Calculated properties

Li4NiFeO6 in C2 by r2SCAN+U shifted to the HSE06 gap => calculated onset above band gap 0.10 eV, onset of direct absorption at 10 per μm 2.89 eV, direct absorption at 589 nm 0.00 per μm, efficiency of an ideal solar cell 0.5 μm thick by direct absorption 7.6 %
FePdCl6 in C2/c by r2SCAN+U+rVV10 shifted to the HSE06 gap => calculated onset above band gap 0.04 eV, onset of direct absorption at 10 per μm 2.90 eV, direct absorption at 589 nm 1.6 per μm, efficiency of an ideal solar cell 0.5 μm thick by direct absorption 18.4 %
TbSb3S6 in P2_1/m by r2SCAN+rVV10 shifted to the HSE06 gap (remark: 4f levels left out) => calculated onset above band gap 0.48 eV, onset of direct absorption at 10 per μm 2.61 eV, direct absorption at 589 nm 1.7 per μm, efficiency of an ideal solar cell 0.5 μm thick by direct absorption 19.4 %
La2CuSbS5 in Cmc21 by r2SCAN shifted to the HSE06 gap => calculated onset above band gap 0.15 eV, onset of direct absorption at 10 per μm 1.81 eV, direct absorption at 589 nm 16 per μm, efficiency of an ideal solar cell 0.5 μm thick by direct absorption 27.8 %
Cs2Rb2PuO6 in C2/m by r2SCAN shifted to the HSE06 gap+SOC => calculated onset above band gap 0.41 eV, onset of direct absorption at 10 per μm 4.09 eV, direct absorption at 589 nm 0.00 per μm, efficiency of an ideal solar cell 0.5 μm thick by direct absorption 9.2 %
KPrTe2 in R-3m by r2SCAN+rVV10 shifted to the HSE06 gap (remark: 4f levels left out) => calculated onset above band gap 0.78 eV, onset of direct absorption at 10 per μm 2.79 eV, direct absorption at 589 nm 0.00 per μm, efficiency of an ideal solar cell 0.5 μm thick by direct absorption 6.2 %
ErTm5N6 in C2/m by r2SCAN shifted to the HSE06 gap (remark: 4f levels left out) => calculated onset above band gap 0.55 eV, onset of direct absorption at 10 per μm 1.63 eV, direct absorption at 589 nm 19 per μm, efficiency of an ideal solar cell 0.5 μm thick by direct absorption 17.4 %
Fe3OF5 in C2/m by r2SCAN+U shifted to the HSE06 gap => calculated onset above band gap 0.70 eV, onset of direct absorption at 10 per μm 3.20 eV, direct absorption at 589 nm 0.00 per μm, efficiency of an ideal solar cell 0.5 μm thick by direct absorption 4.1 %
CdZnS2 in I-42d by r2SCAN shifted to the HSE06 gap => calculated onset above band gap 0.04 eV, onset of direct absorption at 10 per μm 3.82 eV, direct absorption at 589 nm 0.00 per μm, efficiency of an ideal solar cell 0.5 μm thick by direct absorption 9.8 %
Ba2CrHfO6 in I4/mmm by r2SCAN+U shifted to the HSE06 gap => calculated onset above band gap 0.57 eV, onset of direct absorption at 10 per μm 3.30 eV, direct absorption at 589 nm 0.063 per μm, efficiency of an ideal solar cell 0.5 μm thick by direct absorption 11.9 %
Bi6MnTe10 in R-3m by r2SCAN+rVV10 shifted to the HSE06 gap => calculated onset above band gap 0.25 eV, onset of direct absorption at 10 per μm 1.41 eV, direct absorption at 589 nm 76 per μm, efficiency of an ideal solar cell 0.5 μm thick by direct absorption 24.9 %
RbNbSBr4 in C2 by r2SCAN+rVV10 shifted to the HSE06 gap => calculated onset above band gap 0.20 eV, onset of direct absorption at 10 per μm 3.22 eV, direct absorption at 589 nm 0.00 per μm, efficiency of an ideal solar cell 0.5 μm thick by direct absorption 6.8 %
CdIBr2 in P-1 by r2SCAN+rVV10 shifted to the HSE06 gap => calculated onset above band gap 0.04 eV, onset of direct absorption at 10 per μm 4.62 eV, direct absorption at 589 nm 1.5 per μm, efficiency of an ideal solar cell 0.5 μm thick by direct absorption 21.8 %
Ag2PbF6 in P-1 by r2SCAN+rVV10 shifted to the HSE06 gap => calculated onset above band gap 0.11 eV, onset of direct absorption at 10 per μm 2.47 eV, direct absorption at 589 nm 0.00 per μm, efficiency of an ideal solar cell 0.5 μm thick by direct absorption 12.8 %
Ra2ScWO6 in R-3m by r2SCAN+U shifted to the HSE06 gap => calculated onset above band gap 0.48 eV, onset of direct absorption at 10 per μm 1.31 eV, direct absorption at 589 nm 1.7 per μm, efficiency of an ideal solar cell 0.5 μm thick by direct absorption 14.6 %
Sr3H5F in Cmcm by r2SCAN shifted to the HSE06 gap => calculated onset above band gap 1.15 eV, onset of direct absorption at 10 per μm 4.40 eV, direct absorption at 589 nm 0.00 per μm, efficiency of an ideal solar cell 0.5 μm thick by direct absorption 3.8 %